Calculated properties

LDA predicts that the (101) tetragonal YScCu surface (P4/nmm) (d_slab = 11.1 Å) (remark: doubtful: it includes the strain energy of another functional's geometry) has a specific surface energy of 1.42 J m⁻².